Computed values

Calculations on Sc$_3$TiPt$_4$ in I4/mmm, tetragonal with DFT-r2SCAN yield a plasma frequency of 5.39 eV, a Fermi-surface rms average of v$_F$ of 4.95 ×10⁵ m/s, a resistivity–mean free path product (ρλ) of 8.83 ×10⁻¹⁶ Ω m², an ω$_p$,min of 4.95 eV, a ħω_p (max) of 5.59 eV and a ρ × λ (best axis) of 8.20 ×10⁻¹⁶ Ω m².